First-principles data

formula & space group & method & near-Fermi-level density of states (DOS, window half-width ≈ 0.2 eV) [states/eV per atom] & melting point [K] & measured \\
\hline
NbAl3 & I4/mmm & r²SCAN & 0.331 & 1894 & NbAl3 (tetragonal, I4/mmm): melting point 1660 °C, or 1933 K \\